Computed values

compound	space group	theory	remark	result
Mg3ZnS4	R-3m	LDA	-	hole mass (harmonic mean over directions) 0.732 m_e
Cd2SrWO6	C2/m	r2SCAN+D3(BJ)	-	hole mass (harmonic mean over directions) 2.176 m_e
BaCuAs	P-6m2	r²SCAN	doubtful: the gap is so narrow that the bands may be inverted	hole mass (harmonic mean over directions) 0.210 m_e
NaRa2O6Br	Fm-3m	WC	doubtful	hole mass (harmonic mean over directions) 2.699 m_e
Mo4SnPb3O16	R3	GGA-PBEsol	-	hole mass (harmonic mean over directions) 4.315 m_e; shear modulus (Hill average) 15.59 GPa; Young's modulus (Hill average) 38.49 GPa; highest zone-centre vibration of the computed cell 915.7 cm⁻¹; energy of mixing from MoSnO4 and MoPbO4 in the P213 structure -1.877 meV/atom; Poisson's ratio (Hill average) 0.234
AcAgOSe	P4/nmm	LDA	-	hole mass (harmonic mean over directions) 0.348 m_e; shear modulus (Hill average) 38.37 GPa; Young's modulus (Hill average) 99.33 GPa; elastic constant C11 158.3 GPa; elastic constant C12 54.76 GPa
MgSi2O5	Cmcm	r2SCAN+rVV10	-	hole mass (harmonic mean over directions) 2.750 m_e
GeTiN2O	I4mm	r²SCAN	-	hole mass (harmonic mean over directions) 0.633 m_e
Cu2CaGeTe4	I-42m	HSE	doubtful	hole mass (harmonic mean over directions) 0.464 m_e
Cs2CdSeS	Ima2	GGA-PBEsol	-	hole mass (harmonic mean over directions) 1.563 m_e; shear modulus (Hill average) 6.64 GPa; Young's modulus (Hill average) 17.97 GPa; highest zone-centre vibration of the computed cell 249.4 cm⁻¹; energy of mixing from Cs2CdS2 and Cs2CdSe2 in the Ibam structure 3.042 meV/atom; Poisson's ratio (Hill average) 0.354
SrSnNb2O8	C2/m	GGA-PBEsol	doubtful	hole mass (harmonic mean over directions) 1.690 m_e
HgZn2SSe2	P3m1	r²SCAN	-	hole mass (harmonic mean over directions) 0.209 m_e